compound  space group  system  method  remark  result
tetragonal YAgCr₂O₈  I4̄, No. 82  conduction electrons  HSE06 + spin-orbit coupling  -  Seebeck coefficient (1e+18 cm⁻³ doping, 900 K) -715 μV K⁻¹; Seebeck coefficient (1e+19 cm⁻³ doping, 900 K) -517 μV K⁻¹; Seebeck coefficient (1e+20 cm⁻³ doping, 900 K) -319 μV K⁻¹; Seebeck coefficient (1e+21 cm⁻³ doping, 900 K) -134 μV K⁻¹
Cu2AlBSe4  I-4  at 600 K  DFT (r2SCAN)  -  50% thermal conductivity accumulation frequency at 100 nm grain size 46 cm-1; 90% thermal conductivity accumulation frequency at 100 nm grain size 103 cm-1
orthorhombic La₃BO₃N₂  Pnma, No. 62  -  DFT (r2SCAN)  -  shortest B–O distance 1.44 Å; shortest B–N distance 1.45 Å; shortest La–O distance 2.29 Å
triclinic BaCu₂GeSeS₃  P1, No. 1  positive charge carriers (holes)  r2SCAN + spin-orbit coupling  The undoped crystal's own electrons and holes change the coefficient by 10 μV/K or more up to 10¹⁸ per cm³ at 900 K, and the second set's often at heavier doping and lower temperature too. Those values hang on the gap, and on giving electrons and holes the same relaxation time. r2SCAN usually makes a gap too narrow. HSE06 gives these bands a gap of 1.60 eV  Seebeck coefficient (1e+18 cm⁻³ doping, 300 K) 449 μV K⁻¹; Seebeck coefficient (1e+19 cm⁻³ doping, 300 K) 256 μV K⁻¹; Seebeck coefficient (1e+20 cm⁻³ doping, 300 K) 95 μV K⁻¹; Seebeck coefficient (1e+21 cm⁻³ doping, 300 K) 23 μV K⁻¹
monoclinic Ca₂Nb₂O₇  C2/m, No. 12  at 300 K  DFT (r2SCAN)  -  κ_lat (a axis) 5.7 W/m·K; lattice contribution to the b-axis thermal conductivity 4.2 W/m·K; κ_L along c 4.9 W/m·K
monoclinic Y₄MgSe₇  Cm, No. 8  -  hybrid DFT (HSE06)  -  high-frequency dielectric constant 6.97; n 2.64; birefringence 0.086; electronic zero-frequency reflectivity R(0) 0.203; electronic polarizability 47.5 Å³ per formula unit
L12 NbRu₃  Pm3̄m, No. 221  -  DFT (r2SCAN)  -  average linear coefficient of thermal expansion (CTE) at 100 K 5.7 10⁻⁶/K; average linear coefficient of thermal expansion (CTE) at 200 K 7.8 10⁻⁶/K; average linear coefficient of thermal expansion (CTE) at room temperature 8.3 10⁻⁶/K; average linear coefficient of thermal expansion (CTE) at 400 K 8.5 10⁻⁶/K; average linear coefficient of thermal expansion (CTE) at 500 K 8.7 10⁻⁶/K; average linear coefficient of thermal expansion (CTE) at 700 K 8.9 10⁻⁶/K
tetragonal LaVO₄  I4₁/a, No. 88  -  DFT (r2SCAN)  -  maximum polar LO phonon wavenumber 913 cm-1